First-principles data

## Sn3WO6 (P-1), (001) surface
DFT-r2SCAN results
surface energy: 0.1 J/m2

## rhombohedral NbSi₂AsP₃ (No. 160)
r²SCAN+rVV10 results
remark: the magnetic order is undecided
largest atomic moment: 0.36 μB
magnetisation: 0.06 T
size of the spin polarisation at Fermi level: 43 %
lead of parallel spins over the best other order: 2 meV per magnetic atom

## orthorhombic Cs₂GeCl₄ (No. 62)
r²SCAN+rVV10 results
formation energy: -1.8 eV/atom

## hexagonal LiC₆ (No. 187)
DFT-r2SCAN results
density: 2.33 g/cm³
energy above competing phases: 101 meV/atom
cohesive energy: 6.68 eV/atom
states at Fermi level: 0.14 per eV per atom

## orthorhombic ScTi₂Co₂Sb₃ (No. 31)
r²SCAN+rVV10 results
density: 6.89 g/cm³
energy above competing phases: 68 meV/atom
cohesive energy: 4.77 eV/atom

## (111) tetragonal LiSrO surface (No. 129)
DFT-r2SCAN results
surface energy: 0.5 J/m2

## cubic Sc₃HgO (No. 221)
DFT-r2SCAN results
shear modulus: 82 GPa
Young's modulus: 199 GPa

## trigonal LiCu₂Si₃P₃S₃ (No. 144)
r²SCAN+rVV10 results
formation energy: -0.5 eV/atom

## rhombohedral GeAs₄ (No. 166)
rev-vdW-DF2 results
density: 6.16 g/cm³
energy above competing phases: 136 meV/atom
states at Fermi level: 0.48 per eV per atom

## tetragonal TiSiAs (No. 129), spin-orbit: if heavy
DFT-r2SCAN results
phonon-limited resistivity at 300 K along the best direction in r2SCAN, with any correction for spin-orbit coupling: 16.45 μΩ cm
ratio of the highest to the lowest resistivity by direction in r2SCAN, with any correction for spin-orbit coupling: 4.66
phonon-limited resistivity at 77 K by Ziman's formula in r2SCAN, with any correction for spin-orbit coupling: 2.58 μΩ cm
rise of the phonon-limited resistivity with temperature at 300 K in r2SCAN, with any correction for spin-orbit coupling: 0.389 % per K
Drude lifetime of the electrons at 300 K: 10.1 fs
plasma energy in r2SCAN: 4.66 eV

## orthorhombic BaSr₂Be₄Si₄B₄O₂₁ (No. 31)
DFT-r2SCAN results
calculated band gap: 6.9 eV

## rhombohedral HgGeF₆ (No. 148)
DFT-HSE06 results
density-of-states mass of the electrons in HSE06: 0.56 mₑ
complexity factor of the electrons in HSE06: 1
electron mass in HSE06, in the lightest direction: 0.52 mₑ
electron mass in HSE06, in the heaviest direction: 0.59 mₑ
assured complexity factor of the electrons in HSE06: 1
assured density-of-states mass of the electrons in HSE06: 0.56 mₑ

## α-Sr₂VO₄ (No. 139)
SCAN results
remark: the magnetic order is undecided
net magnetic moment: 0.1 μB/atom

## rhombohedral Cu₃ZnS₈ (No. 148)
DFT-r2SCAN results
density: 4.30 g/cm³
energy above competing phases: 57 meV/atom
cohesive energy: 3.30 eV/atom
states at Fermi level: 0.46 per eV per atom

## cubic FeHf₄S₈ (No. 216)
r²SCAN+rVV10 results
shear modulus: 28 GPa
Young's modulus: 74 GPa

## orthorhombic RaTaNbSe₄ (No. 57)
r²SCAN's bands fitted to HSE06's (with spin-orbit coupling) results
band gap of the bands used, in HSE06 with spin-orbit coupling: 0.76 eV

## (202̄1) hexagonal ZrNi₂Be₃ surface (No. 191)
r²SCAN+rVV10 results
surface energy: 2.8 J/m2

## trigonal La₇Mg₂N₈ (No. 164), gap: HSE06, wavelength: 193, period: 100, width: 30, height: 150
Meep, on PBEsol results
wire-grid extinction ratio at 193 nm: 34.8 dB
wire-grid transmittance at 193 nm: 26 %

## MoO3 (P63/m)
DFT-r2SCAN results
bulk modulus: 41 GPa

## trigonal Hf₂SeS₂ (No. 156)
DFT-r2SCAN results
width of the hyperbolic range of photon energy: 1.08 eV
chroma C*: 15
lightness L*: 70
redness a*: -10
yellowness b*: 11
least plasma energy over polarisations: 1.23 eV

## trigonal GeSiB₂₃As₂₃ (No. 156)
r²SCAN+rVV10 results
calculated band gap: 1.0 eV

## cubic ZnV₄S₈ (No. 216)
r²SCANh results
band gap by r2SCANh: 1.39 eV
excess of the least direct gap over the band gap by r2SCANh: 0.00 eV

## (112) tetragonal MnRhZr₂Te₂ surface (No. 115), non-spin-polarized
r²SCAN+rVV10 results
work function: 3.6 eV

## rhombohedral In₂Ga₃O₆N (No. 160)
DFT-r2SCAN results
shear modulus: 83 GPa
Young's modulus: 219 GPa

## trigonal Mg₂Hf₂Te₄IBr₃ (No. 156)
Meep, on r²SCAN+rVV10 results
wire-grid extinction ratio at 193 nm: 40.7 dB
wire-grid transmittance at 193 nm: 27 %

## tetragonal K₃Sr₂P (No. 129)
DFT-r2SCAN results
formation energy: -0.4 eV/atom

## orthorhombic Cs₂WO₃(TeO₃) (No. 62)
DFT-HSE06 results
calculated band gap: 4.7 eV

## tetragonal HfTaAu (No. 129)
DFT-r2SCAN results
bulk modulus: 167 GPa

## RbGaSb4 (Pnma)
r²SCAN+rVV10 results
density: 5.27 g/cm³
energy above competing phases: -47 meV/atom
cohesive energy: 2.82 eV/atom

## orthorhombic HgGaAlSiAs₄ (No. 16)
DFT-HSE06 results
volume: 23 Å³/atom

## Li4Ag2Te3 (P-3m1)
r²SCAN+D4 results
shear modulus: 17 GPa
Young's modulus: 44 GPa

## orthorhombic ZrPdPt₂ (No. 63), start: r²SCAN
G0W0@r²SCAN results
quasiparticle weight Z at the Fermi level by G0W0 from r2SCAN: 0.72
narrowing of the bands at the Fermi level by G0W0 from r2SCAN: 8 %
occupied bandwidth by G0W0 from r2SCAN: 8.90 eV